Within DFT-r2SCAN, La4CoTe2 (100) in I4/mmm, no. 139 (12.1 Å slab) is found to have a vacuum work function of 2.55 eV.

Within DFT (LDA), iridium substituting for germanium (Ir_Ge) in scheelite HfGeO4 (25% Ir substitution) is found to have a calculated ε(lowest unoccupied) − ε(highest occupied) of 0.000 eV.

P substituting for N in Sr4CaB3N6 in Im-3m (1 in 12) was studied in r²SCAN+D4 (remark: doubtful: it includes the strain energy of another functional's geometry), where its ΔE_sub equals 1.87 eV.

Pd2CoCuIn8 in I4/mmm, no. 139 was studied in DFT-PBEsol, where its calculated VBM–CBM gap equals 0.00 eV.